Relaxed structures from a DFT study of B on Ga's site at the As core of the 90° Shockley partial in GaAs (F-43m)

They can include metastable forms and reference structures, such as a clean host or a free molecule. Learned potentials proposed many of the starting structures, and made any amorphous part.

The defect in the dipole's cell (As288BGa287, charge +2), relaxed in r2SCAN:
576
Lattice="19.6274 -19.6999 0.0151 21.968 19.6999 -0.0305 0 0 16.0337" pbc="T T T"
As 22.624 -13.535 0.005
Ga 18.004 -12.703 0.008
As 10.98 -10.275 0.016
As 17.97 -10.245 0.007
As 24.877 -10.234 0.002
Ga 20.289 -9.429 0.005
As 20.323 -6.971 0.006
As 27.196 -6.991 0.003
Ga 29.498 -6.207 0.02
Ga 8.599 -6.136 0.014
Ga 15.699 -6.148 0.002
Ga 22.64 -6.149 0.004
As 29.546 -3.754 0.012
As 8.507 -3.671 0.016
As 15.824 -3.688 0
As 22.759 -3.69 0.004
Ga 3.81 -2.877 0.007
Ga 18.186 -2.871 0.005
Ga 25.08 -2.864 -0.002
As 18.525 -0.424 0.005
Ga 1.104 0.422 0.001
As 35.475 2.847 0.003
As 21.145 2.876 -0.001
As 14.353 3.002 -0.002
Ga 30.64 3.506 0.044
Ga 23.481 3.709 -0.003
Ga 37.777 3.724 -0.017
Ga 16.645 3.757 0
As 30.625 6.022 0.005
As 16.709 6.191 0.008
As 23.585 6.164 -0.001
Ga 32.939 6.931 -0.011
Ga 19.005 7 -0.001
Ga 25.918 6.968 0.001
As 12.132 9.416 -0.01
As 19.02 9.448 0.001
As 25.951 9.431 -0.004
Ga 14.43 10.209 0.031
Ga 28.281 10.238 0.006
Ga 21.32 10.268 -0.008
As 21.277 12.725 -0.015
As 28.251 12.71 -0.01
Ga 16.672 13.496 -0.022
Ga 23.583 13.54 -0.017
As 3.459 -0.42 0.057
Ga 7.893 0.423 0.071
As 14.4 12.647 0.073
Ga 31.843 -2.992 0.155
Ga 13.901 0.619 0.247
As 32.357 -0.557 0.403
Ga 11.623 0.616 1.338
As 34.614 -0.569 1.669
Ga 12.175 -6.07 1.946
As 12.234 -3.581 1.862
Ga 24.325 0.429 1.945
Ga 39.245 0.435 1.937
As 10.968 2.935 1.905
As 16.991 -16.812 2.003
Ga 19.293 -15.98 2.01
As 19.171 -13.53 2.008
As 26.044 -13.501 1.991
Ga 14.475 -12.743 2.013
Ga 21.475 -12.709 2.007
As 14.468 -10.262 2.008
As 21.438 -10.255 2.007
As 28.306 -10.253 1.993
Ga 30.616 -9.501 2.004
Ga 9.818 -9.412 2.023
Ga 16.802 -9.433 2.014
Ga 23.739 -9.43 2.009
As 30.6 -7.075 2.01
As 16.84 -6.965 2.019
As 23.765 -6.979 2.008
As 9.828 -6.916 2.013
Ga 19.177 -6.152 2.013
Ga 26.07 -6.174 2.005
As 5.022 -3.683 2.02
As 19.304 -3.69 2.02
As 26.16 -3.719 2.003
Ga 35.069 -2.977 1.971
Ga 21.642 -2.857 2.007
Ga 28.465 -2.941 2.016
Ga 14.673 -2.825 1.984
As 28.777 -0.484 1.955
As 21.968 -0.408 1.99
Ga 17.488 0.431 2.026
As 4.238 2.874 1.997
As 17.717 2.881 2.007
As 24.643 2.873 1.99
Ga 34.174 3.582 1.999
Ga 20.027 3.708 2.005
Ga 27.021 3.665 1.999
Ga 6.489 3.763 1.963
Ga 13.214 3.826 1.98
As 27.094 6.131 1.999
As 34.106 6.076 1.991
As 13.269 6.242 2.007
As 20.129 6.162 2.004
Ga 29.455 6.893 2.019
Ga 8.702 7.017 1.952
Ga 15.577 6.99 2.014
Ga 22.441 6.989 2.003
As 15.58 9.425 2.029
As 22.472 9.447 1.999
As 29.472 9.393 2.002
Ga 17.867 10.257 2.003
Ga 24.789 10.264 1.998
As 17.82 12.709 1.993
As 24.76 12.727 1.991
Ga 20.11 13.532 1.988
Ga 27.08 13.551 1.996
As 19.991 15.987 1.968
Ga 22.276 16.816 1.969
As 21.948 19.274 1.963
Ga 32.873 -6.26 2.098
Ga 7.341 -2.814 2.059
As 15.182 -0.404 2.067
Ga 4.632 0.428 2.055
As 31.735 2.76 2.14
As 32.822 -3.817 2.202
As 7.022 -0.357 2.2
Ga 31.046 0.391 2.32
As 11.762 -0.372 3.672
Ga 35.665 0.426 3.84
Ga 11.17 -2.772 3.918
As 38.059 -0.423 3.89
Ga 27.656 0.401 3.92
Ga 9.858 3.813 3.937
As 9.846 6.239 3.95
As 20.442 -16.822 4.012
Ga 22.729 -15.986 4.015
As 15.68 -13.54 4.011
As 22.617 -13.539 4.012
Ga 18.001 -12.715 4.011
Ga 24.906 -12.715 4.009
As 10.984 -10.27 4.024
As 17.972 -10.256 4.013
As 24.864 -10.271 4.01
Ga 27.158 -9.475 4.002
Ga 13.305 -9.395 4.005
Ga 20.29 -9.437 4.012
As 20.327 -6.98 4.013
As 27.155 -7.043 4.009
As 13.324 -6.904 3.985
Ga 29.463 -6.332 4.015
Ga 22.64 -6.151 4.011
Ga 15.681 -6.115 4.021
Ga 8.671 -6.028 4.023
As 29.459 -3.918 4.004
As 22.758 -3.695 4.009
As 36.209 -3.737 3.997
As 15.776 -3.645 4.032
As 8.691 -3.513 4.027
Ga 3.782 -2.89 4.012
Ga 18.16 -2.85 4.021
Ga 25.074 -2.874 4.005
As 3.442 -0.432 4.01
As 25.353 -0.422 3.982
Ga 1.114 0.425 3.981
Ga 20.872 0.429 4.026
As 28.157 2.822 4.027
As 14.293 2.885 3.968
As 21.158 2.878 4.007
As 35.422 2.866 3.989
As 7.574 2.992 3.988
Ga 16.592 3.699 4.008
Ga 23.496 3.705 4
Ga 37.761 3.703 3.97
As 16.684 6.151 4.017
As 23.6 6.165 4.002
Ga 32.944 6.937 4.005
Ga 12.138 7.026 4.008
Ga 18.985 6.975 4.006
Ga 25.934 6.98 4.003
As 19.009 9.428 4.003
As 25.972 9.45 3.999
As 12.127 9.451 4.012
Ga 14.433 10.218 4.031
Ga 21.31 10.256 4.002
Ga 28.308 10.272 4.001
As 21.267 12.712 3.993
As 28.307 12.763 3.992
Ga 16.674 13.509 4.001
Ga 23.571 13.529 3.991
As 23.449 15.986 3.977
Ga 18.834 16.826 3.963
As 18.512 -0.404 4.07
Ga 14.064 0.421 4.062
Ga 30.579 3.592 4.132
As 30.605 6.078 4.069
As 14.407 12.651 4.061
Ga 31.665 -3.03 4.233
Ga 8.048 0.606 4.265
As 31.176 -0.626 4.706
Ga 10.317 0.609 5.348
As 28.888 -0.618 5.764
As 34.78 -0.474 5.905
Ga 39.239 0.427 5.912
As 10.945 2.929 5.916
As 16.964 -16.82 6.009
Ga 19.275 -15.991 6.014
As 19.163 -13.537 6.019
As 26.043 -13.501 6.025
Ga 14.512 -12.703 6.016
Ga 21.468 -12.717 6.019
As 21.432 -10.263 6.019
As 28.308 -10.255 6.006
As 14.487 -10.235 6.006
Ga 30.609 -9.477 6.034
Ga 9.82 -9.408 6.028
Ga 16.817 -9.423 6.015
Ga 23.733 -9.438 6.013
As 16.854 -6.962 6.012
As 23.756 -6.989 6.017
As 30.601 -7.049 6.042
As 9.828 -6.914 6.026
Ga 26.061 -6.198 6.015
Ga 12.173 -6.066 6.009
Ga 19.188 -6.149 6.016
As 26.133 -3.751 6.016
As 4.997 -3.711 6.01
As 19.315 -3.691 6.014
As 12.226 -3.573 6.006
Ga 28.433 -3.018 5.988
Ga 21.654 -2.86 6.017
Ga 35.073 -2.936 6.004
Ga 7.308 -2.837 6.012
As 21.989 -0.412 6.025
Ga 4.471 0.429 6.038
Ga 24.321 0.438 6.012
As 4.234 2.883 6.006
As 17.703 2.872 6.015
As 24.628 2.882 6.014
Ga 13.235 3.731 5.977
Ga 20.023 3.699 6.009
Ga 26.988 3.69 6.008
Ga 34.237 3.69 6.033
Ga 6.498 3.763 6.018
As 13.257 6.175 5.997
As 20.126 6.159 6.011
As 27.084 6.151 6.017
As 34.159 6.151 6.008
Ga 8.707 7.01 5.97
Ga 15.555 6.978 6.018
Ga 22.441 6.98 6.007
Ga 29.429 6.955 6.047
As 15.568 9.42 6.033
As 22.47 9.439 6.006
As 29.462 9.433 6.02
Ga 17.865 10.237 6.006
Ga 24.788 10.252 6.004
As 17.828 12.684 5.995
As 24.75 12.714 5.996
Ga 20.109 13.535 5.993
Ga 27.071 13.526 5.993
As 19.993 15.993 5.974
Ga 22.279 16.823 5.979
As 21.967 19.284 5.951
Ga 32.895 -6.279 6.088
Ga 14.639 -2.793 6.059
As 6.769 -0.416 6.096
Ga 17.338 0.43 6.073
As 32.861 -3.847 6.165
As 14.938 -0.341 6.198
As 31.914 2.816 6.152
Ga 32.549 0.433 6.435
As 10.187 -0.399 7.673
Ga 10.824 -2.797 7.919
Ga 27.95 0.411 7.929
Ga 35.935 0.401 7.86
Ga 9.872 3.781 7.933
As 20.434 -16.823 8.02
Ga 22.724 -15.989 8.024
As 15.684 -13.528 8.024
As 22.623 -13.535 8.023
Ga 18.004 -12.705 8.026
Ga 24.904 -12.674 8.018
As 10.983 -10.259 8.037
As 17.972 -10.246 8.024
As 24.879 -10.233 8.019
Ga 13.315 -9.421 8.014
Ga 20.291 -9.429 8.023
Ga 27.182 -9.432 8.01
As 20.326 -6.969 8.025
As 27.201 -6.986 8.021
As 13.354 -6.946 7.993
Ga 29.503 -6.194 8.038
Ga 8.598 -6.135 8.032
Ga 15.703 -6.144 8.019
Ga 22.645 -6.147 8.023
As 36.223 -3.788 7.991
As 8.505 -3.67 8.032
As 15.827 -3.684 8.018
As 22.77 -3.686 8.023
As 29.562 -3.738 8.033
Ga 3.805 -2.878 8.024
Ga 18.189 -2.868 8.024
Ga 25.094 -2.859 8.018
As 18.532 -0.422 8.024
As 25.538 -0.421 7.953
As 38.226 -0.434 7.954
Ga 1.092 0.419 8.027
Ga 20.862 0.43 8.012
As 35.453 2.832 8.012
As 7.626 2.889 8
As 21.149 2.878 8.018
As 28.201 2.852 7.993
As 14.355 3.003 8.014
Ga 23.486 3.709 8.018
Ga 37.762 3.716 7.997
Ga 16.645 3.76 8.014
As 30.612 6.092 8.049
As 9.84 6.212 7.968
As 16.709 6.194 8.02
As 23.588 6.164 8.018
Ga 12.138 6.99 7.999
Ga 19.004 7.005 8.015
Ga 25.922 6.968 8.023
Ga 32.945 6.953 8.014
As 12.131 9.419 8.009
As 25.951 9.43 8.016
As 19.017 9.453 8.017
Ga 14.427 10.217 8.043
Ga 28.281 10.236 8.031
Ga 21.319 10.27 8.009
As 21.273 12.727 8.002
As 28.25 12.708 8.01
Ga 16.684 13.472 8.001
Ga 23.579 13.541 8
As 23.463 16 7.989
Ga 18.844 16.802 7.987
As 3.449 -0.422 8.077
Ga 7.891 0.421 8.082
Ga 30.6 3.608 8.109
As 14.398 12.657 8.083
Ga 31.872 -3.009 8.232
Ga 13.9 0.619 8.265
As 32.43 -0.622 8.736
Ga 11.624 0.617 9.345
As 34.723 -0.616 9.728
As 12.233 -3.579 9.879
As 10.968 2.935 9.92
As 16.987 -16.814 10.021
Ga 19.29 -15.981 10.026
As 19.171 -13.53 10.027
As 26.045 -13.501 10.008
Ga 14.475 -12.743 10.03
Ga 21.475 -12.708 10.025
As 14.469 -10.262 10.025
As 21.44 -10.254 10.025
As 28.307 -10.251 10.011
Ga 30.615 -9.497 10.023
Ga 9.818 -9.411 10.048
Ga 16.803 -9.433 10.03
Ga 23.742 -9.427 10.026
As 30.604 -7.069 10.03
As 16.842 -6.964 10.036
As 23.772 -6.975 10.026
As 9.828 -6.915 10.032
Ga 19.179 -6.151 10.03
Ga 26.077 -6.168 10.023
Ga 12.174 -6.069 9.965
As 5.019 -3.682 10.037
As 19.308 -3.689 10.037
As 26.175 -3.712 10.024
Ga 35.103 -3.032 10.012
Ga 21.647 -2.854 10.023
Ga 28.482 -2.927 10.039
Ga 14.671 -2.824 10.001
As 28.847 -0.477 10.017
As 21.988 -0.407 10.008
Ga 17.487 0.433 10.042
Ga 24.356 0.426 9.965
Ga 39.242 0.433 9.996
As 4.239 2.874 10.013
As 17.717 2.883 10.022
As 24.651 2.872 10.013
Ga 34.171 3.581 10.02
Ga 20.027 3.711 10.021
Ga 27.03 3.659 10.029
Ga 6.49 3.763 9.977
Ga 13.215 3.826 9.995
As 27.097 6.127 10.024
As 34.108 6.076 10.008
As 13.27 6.242 10.022
As 20.128 6.165 10.02
Ga 8.702 7.018 9.969
Ga 15.578 6.989 10.027
Ga 22.44 6.991 10.02
As 15.58 9.423 10.038
As 22.471 9.449 10.016
As 29.471 9.398 10.038
Ga 17.867 10.256 10.026
Ga 24.788 10.265 10.017
As 17.821 12.707 10.026
As 24.758 12.728 10.008
Ga 20.11 13.531 10.01
Ga 27.079 13.552 10.014
As 19.991 15.987 10
Ga 22.275 16.816 9.994
As 21.947 19.274 10
Ga 32.886 -6.286 10.132
Ga 7.34 -2.815 10.074
As 15.181 -0.404 10.084
Ga 4.629 0.428 10.07
Ga 29.454 6.9 10.075
As 7.021 -0.358 10.212
As 31.74 2.765 10.16
As 32.85 -3.853 10.264
Ga 31.104 0.394 10.539
As 11.755 -0.37 11.687
Ga 11.168 -2.772 11.935
As 38.017 -0.423 11.943
Ga 35.601 0.421 11.891
As 20.444 -16.82 12.028
Ga 22.731 -15.983 12.03
As 15.678 -13.542 12.028
As 22.62 -13.536 12.029
Ga 18 -12.715 12.029
Ga 24.91 -12.71 12.025
As 10.983 -10.283 12.044
As 17.972 -10.257 12.029
As 24.87 -10.265 12.027
Ga 27.165 -9.463 12.019
Ga 13.302 -9.403 12.023
Ga 20.29 -9.437 12.029
As 20.328 -6.98 12.029
As 27.17 -7.027 12.027
As 13.323 -6.91 12.002
Ga 29.479 -6.304 12.035
Ga 22.641 -6.15 12.028
Ga 15.678 -6.118 12.037
Ga 8.671 -6.029 12.041
As 29.482 -3.88 12.032
As 22.761 -3.694 12.025
As 15.775 -3.647 12.048
As 8.69 -3.515 12.043
Ga 3.784 -2.89 12.03
Ga 18.158 -2.851 12.035
Ga 25.077 -2.874 12.023
As 3.447 -0.431 12.031
As 25.376 -0.425 12.009
Ga 1.12 0.427 12.008
Ga 20.87 0.429 12.034
Ga 27.689 0.395 11.968
As 14.293 2.886 11.983
As 21.156 2.878 12.022
As 35.431 2.865 12.002
As 7.575 2.991 12.003
Ga 16.591 3.7 12.023
Ga 23.494 3.705 12.016
Ga 37.765 3.704 11.987
Ga 9.859 3.811 11.951
As 9.846 6.238 11.966
As 16.683 6.151 12.032
As 23.598 6.166 12.019
Ga 32.941 6.919 12.03
Ga 12.138 7.023 12.024
Ga 18.985 6.974 12.024
Ga 25.932 6.978 12.023
As 12.128 9.448 12.028
As 19.009 9.426 12.024
As 25.971 9.449 12.017
Ga 21.309 10.256 12.02
Ga 28.305 10.276 12.027
As 21.268 12.712 12.013
As 28.306 12.766 12.013
Ga 16.675 13.511 12.041
Ga 23.572 13.529 12.009
As 23.452 15.986 11.998
Ga 18.831 16.831 11.997
As 36.207 -3.729 12.061
As 18.511 -0.404 12.082
Ga 14.06 0.422 12.077
As 28.177 2.814 12.058
As 30.619 6.025 12.112
Ga 14.441 10.194 12.05
As 14.421 12.619 12.085
Ga 30.632 3.508 12.211
Ga 31.696 -3.009 12.295
Ga 8.047 0.605 12.274
As 31.284 -0.576 12.96
Ga 10.322 0.61 13.373
As 28.914 -0.594 13.845
As 34.53 -0.373 13.943
Ga 39.231 0.429 13.932
As 10.945 2.93 13.934
As 16.969 -16.816 14.026
Ga 19.279 -15.988 14.03
As 19.164 -13.535 14.036
As 26.043 -13.501 14.041
Ga 14.494 -12.73 14.033
Ga 21.47 -12.715 14.035
As 14.477 -10.255 14.022
As 21.434 -10.261 14.035
As 28.306 -10.258 14.023
Ga 30.606 -9.484 14.048
Ga 9.818 -9.415 14.045
Ga 16.808 -9.434 14.031
Ga 23.735 -9.436 14.029
As 16.849 -6.97 14.028
As 23.759 -6.986 14.033
As 9.828 -6.919 14.043
Ga 19.183 -6.154 14.031
Ga 26.064 -6.192 14.031
Ga 12.172 -6.07 14.025
As 5 -3.708 14.027
As 19.31 -3.695 14.029
As 26.135 -3.744 14.033
As 12.225 -3.575 14.021
Ga 28.433 -2.998 14.014
Ga 21.648 -2.863 14.029
Ga 35.009 -2.868 14.029
Ga 7.313 -2.839 14.029
As 21.976 -0.414 14.034
Ga 24.302 0.439 14.016
As 4.235 2.885 14.022
As 17.7 2.872 14.031
As 24.626 2.882 14.029
Ga 13.237 3.731 13.993
Ga 20.021 3.697 14.024
Ga 26.99 3.687 14.024
Ga 6.5 3.763 14.035
As 27.085 6.148 14.032
As 34.14 6.096 14.025
As 13.258 6.174 14.013
As 20.124 6.156 14.027
Ga 8.706 7.008 13.986
Ga 15.558 6.97 14.038
Ga 22.439 6.979 14.023
As 22.469 9.438 14.022
As 29.463 9.42 14.037
Ga 17.865 10.235 14.028
Ga 24.787 10.252 14.02
As 17.831 12.684 14.024
As 24.752 12.714 14.012
Ga 20.112 13.536 14.014
Ga 27.071 13.531 14.011
As 19.996 15.995 13.998
Ga 22.281 16.825 13.999
As 21.963 19.285 13.972
As 30.598 -7.058 14.058
Ga 32.9 -6.327 14.104
Ga 14.637 -2.795 14.075
As 6.78 -0.417 14.115
Ga 4.482 0.433 14.053
Ga 17.336 0.429 14.086
Ga 34.233 3.621 14.055
Ga 29.437 6.936 14.065
As 15.573 9.41 14.057
As 32.861 -3.905 14.188
As 14.935 -0.342 14.213
As 32.015 2.497 14.204
B 32.544 0.341 14.408
As 10.188 -0.401 15.697
Ga 10.826 -2.801 15.936
As 38.17 -0.429 15.948
Ga 27.873 0.414 15.937
Ga 35.861 0.413 15.859
As 20.437 -16.822 16.036
Ga 22.726 -15.988 16.041
As 15.685 -13.525 16.041
Ga 24.904 -12.675 16.034
Ga 13.31 -9.431 16.029
Ga 27.179 -9.436 16.027
As 13.351 -6.953 16.008
As 36.197 -3.752 15.995
As 25.488 -0.423 15.965
Ga 20.853 0.43 16.023
As 28.198 2.842 16.005
As 7.626 2.89 16.019
Ga 9.873 3.781 15.952
As 9.839 6.21 15.985
Ga 12.139 6.987 16.016
As 23.47 15.999 16.004
Ga 18.829 16.81 15.998
